Computed values

crystal	space group	case	functional	remark	result
a free-standing (101) film of 8 cation layers cut from polar orthorhombic (Pca21) HfO2	-	polar axis c, at +3% biaxial strain, with 1 × (OH⁻ added on the positive face and H⁺ added on the negative face) per 39 Å² cell	LDA on r2SCAN+rVV10 geometries	not checked against measurements	surface energy σ (mean of both faces, relative to the equally strained crystal and free H2O at 0 K) 1.36 J/m^2; energy relative to the bulk monoclinic (P21/c) phase without strain and free H2O at 0 K 558.2 meV per cation; E_bulk(parent crystal, same strain) − E_bulk(monoclinic P21/c, unstrained) 149.0 meV per cation; ΔE_rxn per pair of charges added to the faces (clean-slab reference, H2O consumed, exothermic if negative) -2.700 eV
Al(NMe2)3 adsorbed on bare Cu(111)	-	coverage 0.67 per nm², intact	r2SCAN+rVV10	this method missed its lab check; counts from the monomer, though the vapour can be largely dimers	binding energy to the surface (negative if bound) -2.09 eV
thermal ALD of Mo3Si on Si-terminated Mo3Si(110) using MoCl4 and then Si2H6	-	doses: 10 Pa for 2 s then 100 Pa for 10 s, with 5 s purges	a mean-field microkinetic model on RPBE//rev-vdW-DF2 (worse than guessing on published processes)	this model missed its lab check; some by-products' volatility is assumed; no growth of Mo3Si; that may be false, as this functional puts deposition too far uphill	net Mo deposition per ALD cycle at 100 °C 0.056 atoms/nm²; net Si deposition per ALD cycle at 100 °C 0.11 atoms/nm²
SiO2	P3121	α-quartz type, relaxed shear deformation along [-12-1-3] on (01-11)	r2SCAN meta-GGA	the indices depend on the axes' setting, which may be turned 180° about c from the usual one; on a k-mesh that may miss the band edges	computed E_g at 0% strain in shear 6.62 eV; computed E_g at 1.4% strain in shear 6.61 eV; computed E_g at 3.5% strain in shear 6.57 eV; computed E_g at 7% strain in shear 6.49 eV; computed E_g at 10.5% strain in shear 6.42 eV; computed E_g at 14% strain in shear 6.36 eV